First-principles data

Within LAK on r2SCAN geometries, a Ga atom (bonded to 4 O; 3.82 Å from the defect) at an O vacancy with one H 4.0 Å away (charge +1; as H on metal; the missing O was bonded to 3 Ga; the metals nearest to the vacant site are Ga at 1.7 Å, Ga at 2.1 Å, Ga at 2.4 Å, Ga at 3.0 Å and Ga at 3.4 Å) in a-Ga-Zn-O (cation ratio Ga:Zn = 5:1) (remark: such values missed their lab check; a learned potential made the glass; includes a lasting rearrangement of the glass) is found to have a ⁷¹Ga NMR quadrupolar coupling parameter C_Q of -16.7 MHz. A Ga atom (bonded to 4 O; 2.43 Å from the defect) at an O vacancy holding two H (charge +2; as one H on metal and a hydroxyl; the missing O was bonded to 3 Ga; nearest metals Ga at 1.8 Å, Ga at 1.9 Å, Ga at 2.3 Å, Ga at 3.0 Å and Ga at 3.7 Å) in amorphous form of Ga2O3 was studied in LAK on r2SCAN geometries (remark: such values missed their lab check; a learned potential made the glass), where its ⁷¹Ga NMR quadrupolar coupling parameter C_Q equals -19.9 MHz. A Ga atom (bonded to 4 O; to 5 O without the defect; 2.48 Å from the defect) at interstitial H (charge -1; as a hydroxyl; nearest metals Ga at 2.5 Å, Zn at 2.5 Å, Ga at 2.5 Å, Ga at 2.5 Å and Ga at 2.7 Å) in amorphous phase of In-Ga-Zn-O with 1:4:1 cation stoichiometry was studied in HSE06 on r2SCAN geometries (remark: such values missed their lab check; a learned potential made the glass; metals trap two of the electrons, and in HSE06 such forms are almost never as stable as charge +1; includes a lasting rearrangement of the glass), where its ⁷¹Ga NMR quadrupolar coupling parameter C_Q equals -30.3 MHz. Within HSE06 on r2SCAN geometries, a Ga atom (bonded to 5 O; 2.50 Å from the defect) at interstitial H (charge +1; as a hydroxyl; nearest metals In at 2.5 Å, In at 2.5 Å, Ga at 2.5 Å, Ga at 2.5 Å and In at 2.9 Å) in amorphous phase of In-Ga-Zn-O with 2:1:1 cation stoichiometry (remark: such values missed their lab check; a learned potential made the glass) is found to have a ⁷¹Ga NMR quadrupolar coupling parameter C_Q of -19.9 MHz. Within DFT (r2SCAN), a Ga atom (with a share of the trapped electrons; neighbours O at 1.88, 1.94, 1.96 and 2.11 Å; nearest metal Ga at 2.56 Å; 1.87 Å from the defect) at an O vacancy holding one H (charge -1; as H on metal; the missing O was bonded to 3 Ga; nearest metals Ga at 1.5 Å, Ga at 1.9 Å, Ga at 2.0 Å, Zn at 2.5 Å and Zn at 3.4 Å) in amorphous Ga-Zn oxide (Ga:Zn = 1:2) (remark: such values missed their lab check; a learned potential made the glass; it may ionize in a larger cell; metals trap two of the electrons, and in HSE06 such forms are almost never as stable as charge +1) is found to have a ⁷¹Ga NMR quadrupolar coupling parameter C_Q of -13.8 MHz and an asymmetry ηQ of the quadrupole coupling tensor of 0.88. A Ga atom (neighbours O at 1.84, 1.84 and 1.86 Å; H at 1.67 and 1.93 Å; nearest metal In at 2.91 Å; 1.61 Å from the defect) at an O vacancy holding two H (charge 0; as two H on metals; the missing O was bonded to 1 In and 2 Ga; nearest metals Ga at 1.6 Å, Ga at 2.1 Å, In at 2.4 Å, Ga at 3.2 Å and Ga at 3.6 Å) in amorphous In-Ga oxide (In:Ga = 1:5) was studied in DFT (r2SCAN) (remark: such values missed their lab check; a learned potential made the glass), where its ⁷¹Ga NMR quadrupolar coupling parameter C_Q equals 31.4 MHz and its asymmetry ηQ of the quadrupole coupling tensor equals 0.17. A Ga atom (bonded to 4 O; to 5 O without the defect; 3.92 Å from the defect) at an O vacancy (charge 0; the missing O was bonded to 2 In and 2 Zn; nearest metals In at 1.6 Å, In at 1.8 Å, Zn at 2.3 Å, Zn at 2.5 Å and Zn at 3.2 Å) in amorphous phase of In-Ga-Zn-O with 3:1:1 cation stoichiometry was studied in DFT (r2SCAN) (remark: such values missed their lab check; a learned potential made the glass; includes a lasting rearrangement of the glass), where its ⁷¹Ga NMR quadrupolar coupling parameter C_Q equals -13.2 MHz and its asymmetry ηQ of the quadrupole coupling tensor equals 0.86. Within DFT (r2SCAN), a Ga atom (bonded to 6 O; 3.76 Å from the defect) at an O vacancy holding two H (charge 0; as two H on metals; the missing O was bonded to 2 In and 1 Ga; nearest metals Ga at 1.9 Å, Ga at 2.7 Å, In at 2.9 Å, Ga at 3.2 Å and In at 3.3 Å) in a-In-Ga-O (cation ratio In:Ga = 1:2) (remark: such values missed their lab check; a learned potential made the glass) is found to have a ⁷¹Ga NMR quadrupolar coupling parameter C_Q of 16.4 MHz and an asymmetry ηQ of the quadrupole coupling tensor of 0.15. Within HSE06 on r2SCAN geometries, a Ga atom (bonded to 4 O and 1 H; to 4 O without the defect; 1.76 Å from the defect) at an O vacancy holding two H (charge +2; as one H on metal and a hydroxyl; the missing O was bonded to 2 In and 2 Ga; nearest metals Ga at 1.8 Å, Ga at 1.9 Å, In at 2.7 Å, In at 3.2 Å and Ga at 3.5 Å) in a-In-Ga-O (cation ratio In:Ga = 2:1) (remark: such values missed their lab check; a learned potential made the glass; includes a lasting rearrangement of the glass) is found to have a ⁷¹Ga NMR quadrupolar coupling parameter C_Q of 15.5 MHz. A Ga atom (bonded to 4 O; 3.77 Å from the defect) at interstitial H (charge -1; as H on metal; nearest metals Ga at 1.6 Å, Zn at 1.7 Å, Zn at 2.7 Å, Ga at 2.7 Å and Ga at 3.2 Å) in amorphous Ga-Zn oxide (Ga:Zn = 1:1) was studied in DFT (r2SCAN) (remark: such values missed their lab check; a learned potential made the glass; usually not the lowest form at this charge; includes a lasting rearrangement of the glass), where its ⁷¹Ga NMR quadrupolar coupling parameter C_Q equals 22.4 MHz and its asymmetry ηQ of the quadrupole coupling tensor equals 0.48. A Ga atom (bonded to 4 O; 2.61 Å from the defect) at interstitial H (charge -1; as H on metal; nearest metals Ga at 1.8 Å, In at 2.1 Å, Ga at 2.5 Å, Zn at 2.6 Å and Ga at 2.6 Å) in amorphous In-Ga-Zn oxide (In:Ga:Zn = 1:3:2) was studied in HSE06 on r2SCAN geometries (remark: such values missed their lab check; a learned potential made the glass; usually not the lowest form at this charge; the sign means little, as η is near 1), where its ⁷¹Ga NMR quadrupolar coupling parameter C_Q equals 13.1 MHz. A Ga atom (bonded to 5 O at 1.86 to 2.25 Å) in amorphous phase of In-Ga-Zn-O with 2:1:3 cation stoichiometry (melt-quench model no. 4, without defects) was studied in LAK on r2SCAN geometries (remark: such values missed their lab check; a learned potential made the glass), where its ⁷¹Ga NMR quadrupolar coupling parameter C_Q equals -12.0 MHz.